Computed values

AlRbTe₂ in C2/c, monoclinic; DFT (r2SCAN); mean distance d_avg of the 8 nearest atoms from the Rb site: 3.964 Å